{"compound": "(1 1 0) tetragonal V2MoAu surface", "space_group": "P4/mmm", "system": "4.4-Å-thick slab", "method": "HSE06 hybrid DFT", "average DOS within approximately ±0.2 eV of the Fermi level [states/eV per atom]": 0.653}
{"compound": "Ag6InAu", "space_group": "P4/mmm", "method": "PET-OMat-S (machine-learned potential)", "atomic volume [Å³/atom]": 18}
{"compound": "rhombohedral Mg2Ti3AlS8", "space_group": "R-3m", "system": "V_Ti^{0}, 28-atom cell, μi = μi(pure element)", "method": "SevenNet-0 (machine-learned potential)", "E_form [eV]": 3.1}
{"compound": "(11-20) hexagonal SrPdSb surface", "space_group": "P6_3/mmc", "system": "9.0-Å-thick slab", "method": "BEEF-vdW", "average DOS within approximately ±0.4 eV of the Fermi level [states/eV per atom]": 0.767}